indium(III) antimonide (+2% [110] uniaxial strain, lateral dimensions fixed) was studied in r²SCAN, where its average nearest-neighbor distance equals 2.851 Å, its min. In–1NN distance equals 2.851 Å and its longest In–neighbour distance in the first coordination sphere equals 2.865 Å.

Within r²SCAN, GaAl2N3 (space group P-3m1) (+3.6% shear strain between [0001] and [1-100]) is found to have an average nearest-neighbor distance of 2.009 Å, a min. Al–1NN distance of 2.001 Å and a longest Al–neighbour distance in the first coordination sphere of 2.053 Å.

Within r²SCAN, Ca2MgNSb (space group P4/mmm) (same cell size and shape as Ca2MgNBi) is found to have an average nearest-neighbor distance of 2.518 Å and an average Sb-site bond length (12 nearest neighbors) of 3.362 Å.

VMoIrAu (space group Pmmm) (on the lattice of VMoIrRh) was studied in r²SCAN, where its average nearest-neighbor distance equals 2.702 Å and its average Au-site bond length (12 nearest neighbors) equals 2.711 Å.